## W (tungsten) (Im-3m, no. 229), solute Ru on the (110) surface, surface: vicinal (5 4 -1), unreconstructed, step direction: [1-11], terrace width: 11.6 Å, line density: 1 Ru per 8.2 Å of step, site: step foot, top layer, substituting W
PBEsol results
Ru site moment, m(Ru): 0.0 μ_B